Simulation summary

formula	case	theory	remark	initial-state O 1s binding-energy shift (relative to its element's mean in the defect-free film) [eV]	initial-state O 1s binding-energy shift (relative to the same atom without the defect) [eV]
amorphous InGaZnO4 of low density (5.24 g/cm³)	O atom (bonded to 1 In and 3 Zn; 2.96 Å from the defect) at interstitial H (charge +1; as a hydroxyl; nearest metals Ga at 2.4 Å, Zn at 2.7 Å, Zn at 2.9 Å, Zn at 2.9 Å and Ga at 3.1 Å)	r2SCAN	not checked against measurements; a learned potential made the glass; without the cell's charged background, about 0.2 eV higher per unit of positive charge; with the core hole its sign may differ	0.10	0.08